First-principles data

missing O atom near the interface of amorphous Al2O3 with amorphous In3GaZn2O8, 0.6 Å into the amorphous In3GaZn2O8 from interface 2, total charge 0, reaction: the O vacancy + H2 → 2 H on its cations; DFT (r2SCAN) (remark: one path at one site in one model; more than one step, with one saddle converged; the products have a lower arrangement; a lower spin state wasn't relaxed; not checked against measurements); reverse barrier: 0.91 eV
Ga dangling-bond centre with two As and one O neighbours near the interface of Al2O3 and cation-terminated In0.5Ga0.5As(001), 0.5 Å into the In0.5Ga0.5As from interface 2, the lower cation-terminated (001) face of In0.5Ga0.5As against Al2O3, total charge 0, reaction: Ga• + HCl → Ga-Cl + H; LC-ωPBE (remark: one path at one site in one model; the dangling bond's spin starts on another atom; the released atom ends up bonded, not free; the products have a lower arrangement; not checked against measurements); reverse barrier: 1.60 eV; reaction energy (negative = exothermic): -1.43 eV